The (11-20) facet of YSeF (No. 194) (d_slab = 3.9 Å) was studied in r2SCAN+SOC, where its electron affinity equals 4.84 eV.

Within HSE06 hybrid DFT, HfTiNi2Cu2In2 (P-4m2) is found to have a density of states within about 0.4 eV of the Fermi level of 0.329 states/eV per atom.

The (110) facet of Co5InAl4 (No. 123) (d_slab = 8.0 Å) was studied in HSE06 hybrid DFT, where its density of states within about 0.2 eV of the Fermi level equals 0.333 states/eV per atom.

Within HSE06 hybrid DFT, the (11-20) facet of MgTlO6I (No. 149) (d_slab = 5.2 Å) is found to have an electron affinity of 5.34 eV.